1. H solute at the (10-12)[1-210] STGB in hcp Ru, interstitial, 5.84 solute atoms/nm²: r2SCAN + Landauer transport (remark: this method missed its lab check on pure metals' clean boundaries; may not be converged) segregation-induced change in GB specific resistance 0.001 fΩ m², RA 0.545 fΩ m², R̄ 48.7 %, Landauer conductance per unit area 0.8936 ×10¹⁵ S/m²
2. C-doped Σ13 (510)[001] symmetric tilt grain boundary of bcc Mo, interstitial, 1.32 solute atoms/nm²: LAK + Landauer transport (remark: the same calculation in r2SCAN missed its lab check on pure metals' clean boundaries; may not be converged) segregation-induced change in GB specific resistance -0.013 fΩ m², RA 0.612 fΩ m², R̄ 42.2 %, Landauer conductance per unit area 0.6893 ×10¹⁵ S/m²